Within OrbMol (a learned potential, on PBE0 structures), the insertion of CH(SH) into the H₃C–SiH₃ bond is found to have a ΔE‡ for insertion of 34.18 kJ mol⁻¹, a net energy change from reactants to products of -273.59 kJ mol⁻¹ and a singlet-triplet energy gap ΔE_ST of the attacker of 87.66 kJ mol⁻¹.